{"compound": "monoclinic Ag3F8", "space_group": "#14", "method": "r²SCAN", "calculated energy gap [eV]": 0.8}
{"compound": "(Ga0.625Sc0.375)2O3", "space_group": "#12", "system": "random-alloy phase", "method": "HSE", "calculated energy gap [eV]": 4.8}
{"compound": "Gd1.75Y0.25WO6", "space_group": "P212121", "system": "random alloy", "method": "HSE", "calculated energy gap [eV]": 5.0}
{"compound": "Sc2Te0.75S2.25", "space_group": "#70", "system": "random-alloy phase", "method": "HSE", "calculated energy gap [eV]": 1.2}
{"compound": "cubic ordered In0.25Al0.75P", "space_group": "#215", "method": "r²SCAN", "calculated energy gap [eV]": 2.0}
{"compound": "monoclinic CaNb2O11P2", "space_group": "#15", "method": "r²SCAN", "calculated energy gap [eV]": 3.1}
{"compound": "Y2O2.812Se0.188", "space_group": "#206", "system": "random-alloy phase", "method": "HSE", "calculated energy gap [eV]": 4.2}
{"compound": "Ca0.892Sr0.108O", "space_group": "Fm-3m", "system": "random alloy", "method": "HSE", "calculated energy gap [eV]": 5.2}
{"compound": "rhombohedral barium cyanate", "space_group": "#167", "method": "r²SCAN", "calculated energy gap [eV]": 5.1}
{"compound": "rhombohedral STO", "space_group": "#167", "method": "r²SCAN", "calculated energy gap [eV]": 2.3, "expt.": "SrTiO3 (Pm-3m): band gap = 3.2 eV (bulk)"}
{"compound": "Ga0.25Sc0.75TaO4", "space_group": "#13", "system": "random-alloy phase", "method": "HSE", "calculated energy gap [eV]": 5.5}
{"compound": "monoclinic VNiO4", "space_group": "#12", "method": "r2SCAN+U", "calculated energy gap [eV]": 0.0}
{"compound": "monoclinic Ir2FeSr6O12", "space_group": "#12", "method": "r²SCAN", "calculated energy gap [eV]": 0.0}
{"compound": "trigonal Fe3La2", "space_group": "#164", "method": "r2SCAN+rVV10", "calculated energy gap [eV]": 0.0}
{"compound": "Sc2Ge0.7Si1.3O7", "space_group": "C2/m", "system": "random alloy", "method": "HSE", "calculated energy gap [eV]": 6.4}
{"compound": "Cu2ZnSi0.375Sn0.625S4", "space_group": "Pmn21", "system": "random alloy", "method": "HSE", "calculated energy gap [eV]": 1.6}